First-principles data

According to TM, Cs2TaOCl5 (space group No. 107) has a CBM effective mass of 1.56 m0. According to DFT-PBEsol, MgZn5S6 (space group No. 25) has a CBM effective mass of 0.18 m0. According to DFT (LDA), BiAlO2S (space group No. 99) has a CBM effective mass of 0.37 m0. According to r2SCAN+D4, SrCaCdI6 (space group P312) (remark: doubtful) has a CBM effective mass of 0.48 m0. At the DFT-r2SCAN level, KInSiGeO6 (space group No. 5) shows a CBM effective mass of 0.39 m0. According to DFT (LDA), NaPbIrH6 (space group No. 216) has a CBM effective mass of 0.46 m0. At the DFT-PBEsol level, CsNa2BN2 (space group I4/mmm) shows a CBM effective mass of 0.36 m0. According to DFT (LDA), CsMg4P3 (space group P4/mmm) (remark: doubtful) has a CBM effective mass of 0.33 m0. According to PBEsol+D3, InSiCN (space group No. 156) has a CBM effective mass of 0.22 m0. At the mTASK level, SrAl2Ge2O8 (space group No. 147) shows a CBM effective mass of 0.54 m0. At the DFT-r2SCAN level, In2AlGaO6 (space group No. 8) shows a CBM effective mass of 0.28 m0. According to DFT-r2SCAN, Ba4SSe3 (space group Pmmm) (remark: doubtful) has a CBM effective mass of 0.43 m0. According to DFT (LDA), ZnBr3 (space group No. 5) (remark: doubtful) has a CBM effective mass of 1.21 m0. According to DFT (LDA), MgZn3F8 (space group Immm) has a CBM effective mass of 0.45 m0. According to DFT-PBEsol, BaLi2Te2 (space group I4/mmm) (remark: doubtful) has a CBM effective mass of 0.37 m0. At the DFT-PBEsol level, KAg3HfSe4 (space group P-43m) shows a CBM effective mass of 0.25 m0.